Calculated properties

r2SCAN+rVV10 run on α-cristobalite SiO₂(101) surface with 4.9 single silanol groups per nm², band of the Si-O stretch of OH bonded to La and Si (one mode per cell) at the reacting site after the step La-O-H* + Hf(NMe2)4 → La-O-Hf(NMe2)3* + HNMe2 (earlier: LaCp3 binds at O-H and loses Cp as CpH, then H2O replaces the grafted group's Cp with OH, releasing CpH (twice)), lateral cell size 1.6 nm² (remark: other bonds also changed, which the equation doesn't show; the product may have lower forms) finished: mean length of the bonds involved in the stretch = 1.654 Å, k∥ (Cartesian, interatomic, along the bond) = 22.4 eV/Å²
ωB97M-V//r2SCAN+rVV10 run on surface-fluorinated monoclinic ZrO₂(1̄11) (F coverage: 18.0 atoms/nm²), ligand transfer F* + SnCl4 → Cl* + SnFCl3, which hands Cl to a top Zr atom (originally bonded to 5 F and 3 O), lateral cell area of 1.33 nm² (remark: not checked against measurements; the starting site has a lower form; the surface is metastable, as it has a lower form) finished: energy of the most stable bound state found, relative to the separated reactants = -0.73 eV
rev-vdW-DF2 run on Sb adatom on bare WC(0001), W-terminated (remark: the same calculation in r2SCAN+rVV10 missed its lab check on barriers) finished: activation energy for adatom hopping along the easiest direction = 0.454 eV
LAK on r2SCAN geometries run on amorphous 1:2:1 indium-gallium-zinc oxide, In atom (with a share of the trapped electrons; neighbours O at 2.15, 2.17, 2.25 and 2.30 Å; nearest metal Ga at 2.76 Å; 2.13 Å from the defect) at an O vacancy with one H 3.9 Å away (charge -1; as H on metal; the missing O was bonded to 2 Ga and 1 Zn; the metals nearest to the vacant site are Ga at 1.3 Å, Ga at 2.1 Å, In at 2.1 Å, Ga at 3.3 Å and Ga at 3.4 Å) (remark: such values missed their lab check, which had only other elements; a learned potential made the glass; metals trap two of the electrons, and in HSE06 such forms are almost never as stable as charge +1) finished: indium-115 quadrupolar coupling C_Q = 387 MHz, ηQ = 0.84
r2SCAN ΔSCF run on amorphous In-Ga-Zn oxide (In:Ga:Zn = 2:1:3), O atom (of a hydroxyl; neighbours Zn at 2.06 Å (which has 4 O), In at 2.08 Å (5 O), Zn at 2.14 Å (5 O); H at 1.037 Å; 1.04 Å from the defect) at interstitial H (charge +1; as a hydroxyl; nearest metals In at 2.4 Å, Zn at 2.4 Å, Zn at 2.5 Å, Zn at 2.6 Å and Zn at 2.7 Å) (remark: a learned potential made the glass; without the cell's charged background, about 0.2 eV higher per unit of positive charge) finished: O 1s core-level shift (CLS) from the mean O binding energy in the pristine film = 1.05 eV
HSE06 on r2SCAN+rVV10 geometries run on Sc/W co-substituted Pca2₁ Hf₀.₅Zr₀.₅O₂ (Sc on 12.5% of cation sites, W on 6.25% of cation sites), zero external stress, one special quasi-random Hf₁₃Zr₁₃Sc₄W₂O₆₄ cell, domain-wall-free switching with interchange of the spacer and polar layers (remark: another path to the same state is lower) finished: computed E_gap (at the transition state) = 4.17 eV
transition-state theory on HSE06-D3(BJ)//r2SCAN+rVV10 run on H-passivated AlN(0001), except at the reaction site, reaction In(CH3)3(g) + NH2* → NH(In(CH3)2)* + CH4(g) (exchange with a surface group; the two bonds swap partners) at a surface Al atom, 75% H coverage of the top-layer atoms, H bonded to a neighbouring Al, lateral cell area 1.00 nm² (remark: not checked against measurements; a lower path may exist; other bonds change too; the surface rearranged as it relaxed) finished: common logarithm of the barrier-crossing frequency per free site, in s⁻¹, from the gas at 1 Torr and 1100 °C = 0.1, common logarithm of the barrier-crossing frequency per free site, in s⁻¹, from the gas at 1 Torr and 1350 °C = 0.2, common logarithm of the barrier-crossing frequency per free site, in s⁻¹, from the gas at 1 Torr and 1600 °C = 0.4
DD-PBE0 on HSE06 geometries run on α-aluminum oxide (R3̄c), copper-nitrogen pair (Cuᵢ–N(O)), charge -1, spin 1/2, about C1 symmetry, nucleus: Al with 5 O at 1.79 to 2.08 Å and 1 Cu at 2.12 Å, with the most spin (remark: this charge is never the stable one; the isotropic part lacks core polarization) finished: isotropic ²⁷Al HFCC = 1180 MHz, ²⁷Al anisotropic hyperfine constant b (A∥ = a + 2b) = 32.4 MHz
HSE06 run on alpha-gallium(III) oxide, magnesium replacing gallium (Mg(Ga)), charge state +1 finished: minimum magnesium–oxygen separation r_min = 1.91 Å, bond-stretching force constant k between Mg and its nearest O neighbor = 9.0 eV/Å², d(Mg–O) for the 2nd closest O atom = 1.96 Å, bond-stretching force constant between magnesium and its 2nd closest oxygen atom = 7.5 eV/Å², interatomic distance r(Mg–O) to the 3rd closest O atom = 1.98 Å, k_stretch(Mg–O) for the 3rd nearest O = 5.6 eV/Å²
HSE06 on r2SCAN geometries run on amorphous 1:3:2 indium-gallium-zinc oxide, O atom (bonded to 1 In, 2 Ga and 1 Zn; to 2 Ga and 1 Zn without the defect; 2.50 Å from the defect) at an O vacancy holding two H (charge 0; as two H on metals; the missing O was bonded to 2 Ga and 2 Zn; nearest metals Zn at 1.9 Å, Ga at 2.0 Å, Ga at 2.1 Å, Zn at 2.4 Å and Zn at 3.4 Å) (remark: such values missed their lab check; a learned potential made the glass) finished: ¹⁷O NMR quadrupolar coupling parameter C_Q = -3.18 MHz
binary-encounter-Bethe (BEB) theory on G0W0 levels//ωB97X-D3(BJ) run on gaseous SiHI2, name: diiodosilyl radical (remark: this method missed its lab check) finished: peak value of the total electron ionisation cross-section Q_ion = 15.2 Å²
ωB97X-D3(BJ) run on reactant complex of the gas-phase abstraction Rh(EtCp)(cod) + OH → Rh(cyclo[CH2CH2CHCHCH2CHCHCH])(EtCp) + H2O, doublet; cod: 1,5-cyclooctadiene finished: d(C–H) for the bond broken by the reaction = 1.10 Å, Mayer bond order of the C–H bond broken in the reaction = 0.91, r(O–H) for the bond made in the reaction = 2.48 Å, O–H Mayer BO (bond made in the reaction) = 0.03